Task: estimate the DD-r2SCAN + one-dimensional multiphonon theory with HSE06 coupling result for N_O in monoclinic HfO2 (space group P21/c) (at the O site with 3 Hf neighbors (average distance 2.08 Å), spin moment 1 μB in the +2 charge state and 0 μB in the +1 charge state, with the +2 charge state in a metastable structure) (remark: one charge is never the lowest (negative U); the host also self-traps holes; such values missed their lab check badly, and real capture can be far faster).
Answer: direct multiphonon capture cross-section at 300 K (hole capture at charge +1) 1.4e-18 cm²

Q: What does LAK on r2SCAN geometries give for an O atom (bonded to 2 In, 1 Ga and 1 Zn; 3.91 Å from the defect) at interstitial H (charge -1; as a hydroxyl; nearest metals Ga at 2.5 Å, In at 2.6 Å, Zn at 2.8 Å, Zn at 2.9 Å and In at 3.1 Å) in amorphous InGaZnO4 (remark: such values missed their lab check; a learned potential made the glass; it may ionize in a larger cell; metals trap two of the electrons, and in HSE06 such forms are almost never as stable as charge +1)?
A: The quadrupole coupling C_Q of ¹⁷O is 2.51 MHz.

Task: estimate the rev-vdW-DF2 result for CH3C(CH2)CH3* on Al-terminated θ-CuAl2(001).
Answer: shortest bond from adsorbate C to surface Al 2.02 Å and longest C-C bond length within the adsorbate 1.55 Å

Q: What does scalar-relativistic PBE0 give for an isolated neutral S–Ge atom pair (zero of energy at infinitely separated atoms, lowest electronic state obtained) (remark: not checked against measurements)?
A: The interaction energy (0.5 Å apart) is 1010.9 eV, the interaction energy (0.6 Å apart) is 559.4 eV, the interaction energy (0.7 Å apart) is 316.8 eV, the interaction energy (0.8 Å apart) is 190.7 eV, the interaction energy (0.9 Å apart) is 120.6 eV and the interaction energy (1 Å apart) is 78.06 eV.

Task: estimate the rev-vdW-DF2 result for SiH2Cl adsorbed on Si-terminated tetragonal MoSi2(112) precovered with 4.0 N(CH3)2 per nm² (A = 1.24 nm²).
Answer: shortest bond from adsorbate Si to surface Si 2.37 Å, longest Si-H bond length within the adsorbate 1.50 Å and Si-Cl bond length within the adsorbate 2.12 Å

Task: estimate the LDA on r2SCAN+rVV10 geometries result for a vacuum-separated HfO2 (101) slab containing 6 cation planes and constructed from the tetragonal structure (space group P42/nmc) (orientation given for a 3.6 × 3.6 × 5.2 Å bulk cell, uncapped, calcium doping in the outermost cation plane, 1 Ca in place of Hf with 1 oxygen vacancy per 45 Å² cell) (remark: not checked against measurements; includes the doped film's leaving its phase).
Answer: solution energy (taking up rock-salt CaO and giving off monoclinic HfO2) -2.068 eV per Ca and change on doping in the vacuum-level step (face near the dopants minus far face) 1.41 eV

Q: What does r2SCAN meta-GGA give for P substituting for Al at the coincidence interface of Al3Sc(111) with N-terminated TiN(111) (one solute atom per 0.87 nm², matched at 1:4 surface cells, rotated by 0°, TiN strained by -3.4% and -3.4%) (remark: not checked against measurements; an idealized interface, with no sites tried inside the TiN; the conductor would break within itself first)?
A: The free-surface segregation energy from a substitutional site in bulk Al3Sc (negative if bound) (solute on the Al3Sc fracture surface) is -1.27 eV.

Q: What does rev-vdW-DF2//r2SCAN+rVV10 give for the reaction SiH3CH3(g) → SiH2CH3* + H* (dissociative adsorption; SiH2CH3 goes to the Si atom and H to the Ga atom) at the two atoms of one dimer (bare Si and bare Ga) on clean Si(001)-2×1 (2.36 nm² cell) (remark: r2SCAN+rVV10 missed its lab check on barriers; a lower path may exist)?
A: The activation barrier (from the adsorbed state) is 0.72 eV, the transition-state energy (relative to the separated reactants) is 0.24 eV, the reverse barrier is 1.47 eV and the overall barrier (largest rise from any state to a later one) is 0.72 eV.

Q: What does DD-PBE0 on HSE06 geometries give for F_C in cubic diamond (C) (charge +2, spin 1/2, about C3v symmetry, nucleus: C with 3 C at 1.47 to 1.48 Å, with the most spin, mean of 3 alike)?
A: The isotropic ¹³C hyperfine coupling a is 43.1 MHz, the axial ¹³C hyperfine coupling b (A∥ = a + 2b) is 29.0 MHz and the net spin on the atom (in its Voronoi cell) is 0.241 electrons.

Task: estimate the ωB97M-V//ωB97X-D3(BJ) result for the loss of OH from AsO(OH)2 to give AsO(OH) in the gas phase (remark: not checked against measurements).
Answer: bond dissociation energy at 0 K 1.50 eV

Q: What does rev-vdW-DF2 give for cubic NiP2 (space group Pa-3)?
A: The energy of a C2/c structure above this one is 0.035 eV/atom.

Task: estimate the DD-RSH-CAM result for Mo on Te's site in α-TeO2 (space group P41212) (remark: a further charge may be stable).
Answer: highest stable charge 2 e and lowest stable charge -2 e